## low-density amorphous InGaZnO₄ (5.53 g/cm³), O atom (neighbours Ga at 1.81 Å (which has 3 O), Zn at 1.96 Å (4 O), In at 2.07 Å (5 O); 2.7 Å from the defect) at an O vacancy (charge +1; the missing O was bonded to 2 In, 1 Ga and 1 Zn; nearest metals Zn at 1.7 Å, Ga at 1.9 Å, In at 2.3 Å, In at 2.7 Å and Zn at 3.8 Å)
HSE06 on r2SCAN geometries results
remark: not checked against measurements; a learned potential made the glass; this form is never the stable one in HSE06
oxygen-17 isotropic hyperfine coupling (HFC): -28.0 MHz
¹⁷O hyperfine tensor eigenvalue closest to zero: -14.6 MHz
intermediate-magnitude principal component of the oxygen-17 hyperfine interaction: -14.8 MHz
principal ¹⁷O hyperfine coupling constant of largest magnitude: -54.7 MHz